First-principles data

[r²SCAN+rVV10] AlB2-type MnB2: net magnetization = 0.00 Bohr magnetons per atom; vs measured: saturation moment per atom = 0.19 μB (per Mn atom, corrected for Mn3B4 impurity)
[DFT (r2SCAN)] Mn2OsSi (Pmmm), +2.4% biaxial strain in the (100) plane (remark: doubtful: the run may have ended in a false, metastable or unconverged electronic or spin state): net magnetization = 1.65 Bohr magnetons per atom